First-principles data

[PBEsol with a finer k-mesh on r2SCAN+rVV10 geometries] a shorted capacitor of polar (Pca21) Hf0.5Zr0.5O2 (111) between Rh(111) electrodes, 6 cation planes thick, ordered alloy, fcc Rh strained to fit the film, abrupt single-domain model, polarization counted from cubic fluorite, polarized from bottom to top, with one O vacancy in the outermost layer at the top interface, one per 45 Å², neutral cell (remark: not checked against measurements): vacancy creation energy referred to O2 at 0 K, with no correction = 3.27 eV
[PBEsol with a finer k-mesh on r2SCAN+rVV10 geometries] ferroelectric Pca2_1 Hf0.5Zr0.5O2(001) film sandwiched between Ru(0001) electrodes under short-circuit conditions, 8 cation planes thick, ordered alloy, hcp Ru strained to fit the film, abrupt single-domain model, polarization counted from cubic fluorite, polarized from bottom to top, with one O vacancy in the outermost layer at the bottom interface, one per 79 Å², neutral cell (remark: not checked against measurements; the electrode is strained by up to 5.9%): vacancy creation energy referred to O2 at 0 K, with no correction = 3.30 eV
[RPBE on r2SCAN+rVV10 geometries] a shorted capacitor of polar (Pca21) Hf0.5Zr0.5O2 (001) between Ti-ended TiN(111) electrodes, 8 cation planes thick, ordered alloy, rock-salt TiN strained to fit the film, abrupt single-domain model, polarization counted from cubic fluorite, polarized from bottom to top, with one O vacancy between cation planes 5 and 6 from the bottom, on a site that is fourfold in the bulk, one per 79 Å², neutral cell (remark: not checked against measurements; the film became distorted at an interface): vacancy creation energy referred to O2 at 0 K, with no correction = 5.41 eV
[PBEsol on r2SCAN+rVV10 geometries] ferroelectric Pca2_1 Hf0.5Zr0.5O2(001) film sandwiched between Mo(110) electrodes under short-circuit conditions, 8 cation planes thick, ordered alloy, bcc Mo strained to fit the film, abrupt single-domain model, polarization counted from cubic fluorite, polarized from bottom to top, with one O vacancy between cation planes 4 and 5 from the bottom, on a site that is fourfold in the bulk, one per 79 Å², neutral cell (remark: not checked against measurements): vacancy creation energy referred to O2 at 0 K, with no correction = 6.06 eV
[RPBE on r2SCAN+rVV10 geometries] a shorted capacitor of polar (Pca21) Hf0.5Zr0.5O2 (111) between Pt(111) electrodes, 6 cation planes thick, ordered alloy, fcc Pt strained to fit the film, abrupt single-domain model, polarization counted from cubic fluorite, polarized from bottom to top, with one O vacancy in the outermost layer at the bottom interface, one per 45 Å², neutral cell (remark: not checked against measurements; an electrode reconstructed): vacancy creation energy referred to O2 at 0 K, with no correction = 2.00 eV